Computed values

orthorhombic Y2Cu2Ga intermetallic (Cmmm) was studied in r2SCAN, where its formation energy equals -0.43 eV/atom.
cubic HfPtNiZn intermetallic (F-43m) was studied in PBEsol, where its bulk modulus equals 184 GPa.
LiBeP (P4/nmm) (+1.5% uniaxial strain along [001]) was studied in PBEsol, where its mean transverse strain equals -0.185 %.
Within vdW-DF-C09, Rh2CdAu3Zn6 (I4mm) is found to have a density of states within about 0.4 eV of the Fermi level of 0.271 states/eV per atom.
tetragonal rubidium lead iodide (RbPbI3) (I4/mcm) was studied in PBEsol (remark: without LO-TO splitting), where its highest zone-center phonon frequency equals 116 cm-1.
HfAg5 (P4/mmm) (-1% biaxial strain in the (001) plane) was studied in r2SCAN+SOC, where its volume equals 17.8 Å³/atom.
Within PBEsol, monoclinic nickel tungsten boride (Ni3WB4) (Cm) is found to have a volume of 8.7 Å³/atom.
orthorhombic zirconium silver germanide (Zr2Ag3Ge) (Pmm2) was studied in HSE06, where its formation energy equals -0.17 eV/atom.